Simulation summary

* ordered Ga₀.₅Al₀.₅P₀.₅Sb₀.₅ (#25), -1.2% [010] uniaxial strain: PBEsol on HSE06 bands + SOC (remark: doubtful) hole mobility at 300 K (across the stress, on average) 601.4 cm²/(V s)